DFT results

Calculations on TlFeO2 (P212121, #19) with r2SCAN+U yield a shear modulus of 21 GPa and a Young's modulus of 55 GPa.
With DFT (r2SCAN), we obtain for Sr2LaCu3O6 (Cmcm, #63) a shear modulus of 39 GPa and a Young's modulus of 103 GPa.
With r2SCAN+rVV10, we obtain for AuGaTe2 (P42/mbc, #135) a shear modulus of 21 GPa and a Young's modulus of 51 GPa.
With DFT (r2SCAN), we obtain for Sm3VO7 (P21/c) a shear modulus of 54 GPa and a Young's modulus of 142 GPa.
Calculations on 2H-tungsten(IV) sulfide with r2SCAN+rVV10 yield a shear modulus of 35 GPa and a Young's modulus of 87 GPa. When WS2 (P63/mmc) is measured, the Young's modulus is 302.4 GPa (monolayer).
With DFT (r2SCAN), we obtain for cubic lanthanum sesquioxide (Ia-3, #206) a shear modulus of 43 GPa and a Young's modulus of 114 GPa.
With DFT (r2SCAN), we obtain for LuSc5Au6Sb8 (I-4, #82) a shear modulus of 36 GPa and a Young's modulus of 96 GPa.
Calculations on Ba2AuBi (Fm-3m, #225) with r2SCAN+rVV10 yield a shear modulus of 17 GPa and a Young's modulus of 45 GPa.
With DFT (r2SCAN), we obtain for Cu9Al3Ge (P63/m, #176) a shear modulus of 62 GPa and a Young's modulus of 162 GPa.
With DFT (r2SCAN), we obtain for Cu3NiPd2O6 (Pmmm) a shear modulus of 32 GPa and a Young's modulus of 90 GPa.
With DFT (r2SCAN), we obtain for Rb3Ba4AgHf2Zr2Nb4O24 (Cmm2, #35) a shear modulus of 101 GPa and a Young's modulus of 252 GPa.
With DFT-PBEsol, we obtain for Y3SiSe2 (I4/mmm, #139) a shear modulus of 45 GPa and a Young's modulus of 113 GPa.
With DFT (r2SCAN), we obtain for Sr2Ni2Cu (P-3m1, #164) a shear modulus of 16 GPa and a Young's modulus of 42 GPa.
With r2SCAN+rVV10, we obtain for CsGaSnTe4 (P4/nbm, #125) a shear modulus of 5 GPa and a Young's modulus of 13 GPa.
Calculations on SrScGe (P4/nmm) with DFT (r2SCAN) yield a shear modulus of 33 GPa and a Young's modulus of 79 GPa.
With DFT (r2SCAN), we obtain for LaCu2Be2C (I4/mmm, #139) a shear modulus of 41 GPa and a Young's modulus of 108 GPa.
Calculations on Li3Pd4Be16Si (P-43m, #215) with DFT (r2SCAN) yield a shear modulus of 116 GPa and a Young's modulus of 269 GPa.
Calculations on boron subarsenide (R-3m, #166) with r2SCAN+rVV10 yield a shear modulus of 184 GPa and a Young's modulus of 419 GPa.
With DFT (r2SCAN), we obtain for Be2TeSe (P-4m2, #115) a shear modulus of 49 GPa and a Young's modulus of 118 GPa.
With r2SCAN+rVV10, we obtain for Mg2PdAgGeSb (Pmm2, #25) a shear modulus of 29 GPa and a Young's modulus of 77 GPa.
With r2SCAN+rVV10, we obtain for CsRbZn2MnTe4 (Ima2, #46) a shear modulus of 12 GPa and a Young's modulus of 30 GPa.
Calculations on CsTlCu2O2 (Pmmn, #59) with r2SCAN+U yield a shear modulus of 8 GPa and a Young's modulus of 21 GPa.
Calculations on TaIr2B2 (Cc, #9) with DFT (r2SCAN) yield a shear modulus of 116 GPa and a Young's modulus of 311 GPa.
Calculations on wurtzite AlAs (P63mc) with r2SCAN+rVV10 yield a shear modulus of 43 GPa and a Young's modulus of 109 GPa. Experiment gives AlAs (F-43m) a shear modulus of 44 GPa and a Young's modulus of 116 GPa.